* gaseous CrO2(OEt)2⁻, doublet, anion of: diethoxodioxochromium: ωB97X-D3(BJ) lowest Hirshfeld spin population on one ethoxo ligand 0.04, highest Hirshfeld spin population on one ethoxo ligand 0.05